| Formula | Case | Method | Remark | A_iso(⁶⁹Ga) [MHz] | b(⁶⁹Ga) (axial hf term, A∥ = a + 2b) [MHz] |
|---|---|---|---|---|---|
| gallium mononitride | Fe–O defect pair (FeGa–ON), charge 0, spin 2, about Cs symmetry, nucleus: Ga with 4 N at 1.92 to 1.96 Å, 3.09 Å from the atom with the most spin, mean of 2 alike | r2SCAN on HSE06 geometries | the isotropic part lacks core polarization; in a test radical the isotropic part was over 25% off the all-electron value | 9.43 | 0.75 |